With DFT (PBE), we obtain for ScGaAlN3 (scandium gallium aluminum nitride) in Imm2 (under biaxial strain of +2% in the (001) plane) a volume per atom of 10.3 Å³/atom.
With CHGNet 0.3.0 (machine-learned potential), we obtain for SiO2 (silica) in P3_221 (pressure: 9 GPa) an enthalpy difference with respect to the P3121 structure of 0.000 meV per atom.
With r2SCAN meta-GGA, we obtain for TaSbSe5 in Pm (pressure: 12 GPa) an average DOS within approximately ±0.2 eV of the Fermi level of 0.370 states/eV per atom.
Calculations on BC2N in P222_1 with HSE06@PBE yield a theoretical minimum direct energy gap of 3.392 eV.
With DFT-LDA, we obtain for GaAlP2 (gallium aluminum phosphide) in P3m1 (remark: without LO-TO splitting) an ω_max(Γ) of 442 cm⁻¹.
Calculations on NiO (nickel oxide) in P4_2/mmc (uniaxial strain ∥ [100]: -2%) with DFT (PBEsol) yield a cell length c of 4.992 angstrom, a ρ_calc of 6.530 g/cc, an average nearest-neighbor distance ⟨dNN⟩ of 1.857 angstrom, a d_min(Ni–first shell) of 1.854 angstrom, a longest Ni bond length in the first coordination shell of 1.867 angstrom and an average Poisson strain of 0.489 %. As measured, unstrained NiO (Fm-3m) has a density of 6.69 g/cm³ (293 K).
Calculations on LiNiO2 in P4/mmm (on the lattice of LiTiO2) with DFT (PBEsol) yield a stiffness matrix element C12 of 76.04 GPa, a stiffness matrix element C13 of 66.68 GPa, a stiffness matrix element C33 of 273.5 GPa, a stiffness matrix element C44 of 101.6 GPa, a polycrystalline Poisson's ratio ν (Hill average) of 0.236 and a polycrystalline longitudinal elastic wave velocity vl of 6.686 km s⁻¹.
With PET-MAD-S 1.6 (machine-learned potential), we obtain for GeC in Fm-3m (on the lattice of SiC) a G_VRH of 294.6 GPa, an E_VRH of 723.5 GPa, a stiffness matrix element C11 of 787.1 GPa, a stiffness matrix element C12 of 271.1 GPa and a stiffness matrix element C44 of 321.8 GPa.
Calculations on In2GaBi3 in P3m1 with revPBE yield a theoretical energy band gap of 0.00 eV.
With SevenNet-l3i5 (machine-learned potential), we obtain for Ga4Al2N3As3 in P3m1 a bulk elastic modulus of 73 GPa.
Calculations on In4NPAs2 in Cm with PET-OMat-S (machine-learned potential) yield a formation energy from the elements of -0.05 eV atom⁻¹.
Calculations on hexagonal manganese antimonide (+2% biaxial strain in (0001), no Poisson relaxation) with DFT (PBE) yield an average DOS within approximately ±0.2 eV of the Fermi level of 0.559 states/eV per atom, a spin polarization near EF of 2.11 %, a largest local spin magnetic moment μ_spin of 3.350 Bohr magnetons and a mean in-plane stress σ∥ (positive = tensile) of 2.571 GPa. Experimentally, unstrained MnSb (NiAs type, P63/mmc) has an ordered moment of 3.3 μB (powder, for Mn, 293 K, magnetic form factor extrapolated to zero scattering vector, neutron diffraction).